Simulation summary

Q: What does VASP (PBEsol) give for GaAs, doped with 10^18 cm⁻³ Zn, grown at 400 °C with anion share 0.5 (remark: an upper limit)?
A: The log10 of the compensating charge per cm³ is 12.

Task: estimate the VASP (PBEsol with hybrid band edges) result for Ga-doped Ge (10^20.01 cm⁻³) grown at 840 °C.
Answer: log10 of the compensating charge per cm³ 13.04